clean GaAs(001)-β2(2×4), reaction PH3(g) → PH2* + H* (dissociative adsorption; PH2 goes to the Ga atom and H to the As atom) at a threefold atom at the trench's edge and the dimer atom that it bears (bare Ga and bare As), 2.55 nm² cell; transition-state theory on HSE06-D3(BJ)//r2SCAN+rVV10 (remark: r2SCAN+rVV10 missed its lab check on barriers); lg(r/s⁻¹) per free surface site, gas → TS, 1 Torr, 400 °C: 0.0; lg(r/s⁻¹) per free surface site, gas → TS, 1 Torr, 550 °C: 0.5; lg(r/s⁻¹) per free surface site, gas → TS, 1 Torr, 700 °C: 0.9; log₁₀ of the first-order rate constant for reaction from the adsorbed state, in s⁻¹, at 400 °C: 3.5; log₁₀ of the first-order rate constant for reaction from the adsorbed state, in s⁻¹, at 550 °C: 5.1; log₁₀ of the first-order rate constant for reaction from the adsorbed state, in s⁻¹, at 700 °C: 6.2
stepped H-terminated 4H-SiC(0001) surface with bilayer-high steps, reaction SiCl2(g) + H* → SiHCl2* (insertion in a surface bond) at a surface C atom at a step's edge, 2.62 nm² slab cell; transition-state theory on rev-vdW-DF2//r2SCAN+rVV10 (remark: not checked against measurements); lg(r/s⁻¹) per free surface site, gas → TS, 1 Torr, 1100 °C: -4.2; lg(r/s⁻¹) per free surface site, gas → TS, 1 Torr, 1350 °C: -3.1; lg(r/s⁻¹) per free surface site, gas → TS, 1 Torr, 1600 °C: -2.3; log₁₀ of the first-order rate constant for reaction from the adsorbed state, in s⁻¹, at 1100 °C: 4.8
TiN(111), with a full layer of NH in the places of the next N, reaction N-H* + TiCl4 → N-TiCl3* + HCl (first ligand exchange), 0.93 nm² slab cell; transition-state theory on rev-vdW-DF2//r2SCAN+rVV10 (remark: r2SCAN+rVV10 missed its lab check on barriers; a higher saddle may lie on the way; a lower path may exist); lg(r/s⁻¹) per free surface site, gas → TS, 1 Torr, 200 °C: 3.1; lg(r/s⁻¹) per free surface site, gas → TS, 1 Torr, 300 °C: 2.7; lg(r/s⁻¹) per free surface site, gas → TS, 1 Torr, 400 °C: 2.5; log₁₀ of the first-order rate constant for reaction from the adsorbed state, in s⁻¹, at 100 °C: 2.8; log₁₀ of the first-order rate constant for reaction from the adsorbed state, in s⁻¹, at 200 °C: 4.5; log₁₀ of the first-order rate constant for reaction from the adsorbed state, in s⁻¹, at 300 °C: 5.7
bare Ge(001)-2×1 surface, reaction SiH3CH3(g) → SiH2CH3* + H* (dissociative adsorption; SiH2CH3 goes to the Ga atom and H to the Ge atom) at the two atoms of one dimer (bare Ge and bare Ga), 2.56 nm² slab cell; transition-state theory on r2SCAN+rVV10 (remark: this method missed its lab check on barriers; one fragment hasn't reached its own site); lg(r/s⁻¹) per free surface site, gas → TS, 1 Torr, 300 °C: -0.7; lg(r/s⁻¹) per free surface site, gas → TS, 1 Torr, 400 °C: -0.3; lg(r/s⁻¹) per free surface site, gas → TS, 1 Torr, 500 °C: 0.0; log₁₀ of the first-order rate constant for reaction from the adsorbed state, in s⁻¹, at 300 °C: 6.0; log₁₀ of the first-order rate constant for reaction from the adsorbed state, in s⁻¹, at 400 °C: 6.9; log₁₀ of the first-order rate constant for reaction from the adsorbed state, in s⁻¹, at 500 °C: 7.6
SnF4(001), ligand transfer F* + SiCl2(CH3)2 → Cl* + SiFCl(CH3)2, which hands Cl to a top Sn atom (originally bonded to 6 F), 1.65 nm² cell; transition-state theory on HSE06-D3(BJ)//r2SCAN+rVV10 (remark: r2SCAN+rVV10 missed its lab check on barriers; a higher saddle may lie on the way); log10 of the pseudo-first-order rate constant in s⁻¹ per free site, from the gas at 1 Torr and 150 °C: -6.6; log10 of the pseudo-first-order rate constant in s⁻¹ per free site, from the gas at 1 Torr and 250 °C: -5.4; log10 of the pseudo-first-order rate constant in s⁻¹ per free site, from the gas at 1 Torr and 350 °C: -4.6; log10 of the first-order rate constant in s⁻¹ for reaction of the adsorbed reactant at 150 °C: 5.1; log10 of the first-order rate constant in s⁻¹ for reaction of the adsorbed reactant at 250 °C: 6.6
β-Si₃N₄(0001) surface with 6.0 NH₂/nm² and 6.0 NH/nm², reaction N-Zr(C5H5)(NMe2)2* + NH3 → N-Zr(C5H5)(NH2)(NMe2)* + HNMe2 (co-reactant's ligand exchange; following N-H* + ZrCp(NMe2)3 → N-Zr(C5H5)(NMe2)2* + HNMe2; the grafted Zr is bonded to one NH of the surface), 1.50 nm² slab cell; transition-state theory on r2SCAN+rVV10 (remark: this method missed its lab check on barriers); lg(r/s⁻¹) per free surface site, gas → TS, 1 Torr, 100 °C: -2.1; lg(r/s⁻¹) per free surface site, gas → TS, 1 Torr, 200 °C: -1.2; lg(r/s⁻¹) per free surface site, gas → TS, 1 Torr, 300 °C: -0.6; lg(r/s⁻¹) per free surface site, gas → TS, 1 Torr, 400 °C: -0.2; log₁₀ of the first-order rate constant for reaction from the adsorbed state, in s⁻¹, at 100 °C: 5.0; log₁₀ of the first-order rate constant for reaction from the adsorbed state, in s⁻¹, at 200 °C: 6.8
AlN(10-10), with one OH on each top Al and one H on each top N, reaction O-H* + MoO2Cl2 → O-MoO2Cl* + HCl (first ligand exchange), 0.93 nm² cell; transition-state theory on rev-vdW-DF2//r2SCAN+rVV10 (remark: r2SCAN+rVV10 missed its lab check on barriers; the products lie above the transition state); lg(r/s⁻¹) per free surface site, gas → TS, 1 Torr, 300 °C: 4.2; lg(r/s⁻¹) per free surface site, gas → TS, 1 Torr, 400 °C: 3.6; log₁₀ of the first-order rate constant for reaction from the adsorbed state, in s⁻¹, at 100 °C: 3.0; log₁₀ of the first-order rate constant for reaction from the adsorbed state, in s⁻¹, at 200 °C: 5.2; log₁₀ of the first-order rate constant for reaction from the adsorbed state, in s⁻¹, at 300 °C: 6.6; log₁₀ of the first-order rate constant for reaction from the adsorbed state, in s⁻¹, at 400 °C: 7.6
α-quartz SiO₂(0001) surface with 9.7 geminal OH groups per nm², etch step (*O)2SiCl2 + Cl2(g) → (*O)SiCl3 + *OCl (Cl2 breaking the Si-O back bond), periodic slab with a lateral area of 1.44 nm²; transition-state theory on RPBE//r2SCAN+rVV10 (remark: r2SCAN+rVV10 missed its lab check on barriers; a lower path may exist); common logarithm of the rate in s⁻¹ per empty site for crossing the barrier from the gas at 1 Torr and 25 °C: -49.2; common logarithm of the rate in s⁻¹ per empty site for crossing the barrier from the gas at 1 Torr and 250 °C: -27.3; common logarithm of the rate in s⁻¹ per empty site for crossing the barrier from the gas at 1 Torr and 600 °C: -15.6
H-terminated Si₀.₅Ge₀.₅(001)-(2×1) apart from the reaction site, pseudomorphically strained to Si (−2.0%), reaction SiHCl3(g) → SiHCl2* + Cl* (dissociative adsorption; SiHCl2 goes to the Ge atom and Cl to the Si atom) at the two atoms of one dimer (bare Si and bare Ge), 2.36 nm² slab cell; transition-state theory on r2SCAN+rVV10 (remark: this method missed its lab check on barriers; a barrierless path may exist; one random arrangement of the alloy); lg(r/s⁻¹) per free surface site, gas → TS, 1 Torr, 400 °C: 1.4; lg(r/s⁻¹) per free surface site, gas → TS, 1 Torr, 600 °C: 1.4; lg(r/s⁻¹) per free surface site, gas → TS, 1 Torr, 800 °C: 1.4; lg(r/s⁻¹) per free surface site, gas → TS, 1 Torr, 1000 °C: 1.5; log₁₀ of the first-order rate constant for reaction from the adsorbed state, in s⁻¹, at 400 °C: 9.7; log₁₀ of the first-order rate constant for reaction from the adsorbed state, in s⁻¹, at 600 °C: 10.1
hydrogen-terminated Si(001)-2×1 surface with SB steps in the rebonded configuration, reaction BCl3(g) + H* → BCl2* + HCl(g) (exchange with a surface group; the two bonds swap partners) at a surface Si atom that is rebonded to a step, 4.73 nm² slab cell; transition-state theory on ωB97M-V//r2SCAN+rVV10 (remark: not checked against measurements); lg(r/s⁻¹) per free surface site, gas → TS, 1 Torr, 400 °C: -8.1; lg(r/s⁻¹) per free surface site, gas → TS, 1 Torr, 600 °C: -5.6; lg(r/s⁻¹) per free surface site, gas → TS, 1 Torr, 800 °C: -4.0; lg(r/s⁻¹) per free surface site, gas → TS, 1 Torr, 1000 °C: -2.9; log₁₀ of the first-order rate constant for reaction from the adsorbed state, in s⁻¹, at 400 °C: 0.0; log₁₀ of the first-order rate constant for reaction from the adsorbed state, in s⁻¹, at 600 °C: 2.8
Ru(0001), with a quarter layer of O in hcp hollows (2×2), reaction H2O → OH* + H* (dissociative adsorption), 1.01 nm² cell; transition-state theory on RPBE//r2SCAN+rVV10 (remark: r2SCAN+rVV10 missed its lab check on barriers); lg(r/s⁻¹) per free surface site, gas → TS, 1 Torr, 100 °C: -3.3; lg(r/s⁻¹) per free surface site, gas → TS, 1 Torr, 200 °C: -2.1; lg(r/s⁻¹) per free surface site, gas → TS, 1 Torr, 300 °C: -1.3; lg(r/s⁻¹) per free surface site, gas → TS, 1 Torr, 400 °C: -0.7; log₁₀ of the first-order rate constant for reaction from the adsorbed state, in s⁻¹, at 100 °C: 3.5; log₁₀ of the first-order rate constant for reaction from the adsorbed state, in s⁻¹, at 200 °C: 5.5
H-covered diamond(001)-2×1, reaction H(g) + H* → H2(g) (abstraction by a radical) at a surface C atom, 1.01 nm² cell; transition-state theory on ωB97M-V//r2SCAN+rVV10 (remark: r2SCAN+rVV10 missed its lab check on barriers); lg(r/s⁻¹) per free surface site, gas → TS, 1 Torr, 700 °C: 3.8; lg(r/s⁻¹) per free surface site, gas → TS, 1 Torr, 900 °C: 4.1; lg(r/s⁻¹) per free surface site, gas → TS, 1 Torr, 1100 °C: 4.3